{"compound": "PtGe3Se3Te", "space_group": "P4/mmm", "system": "+1% uniaxial strain along [110]", "method": "PBEsol", "calculated band gap [eV]": 0.00}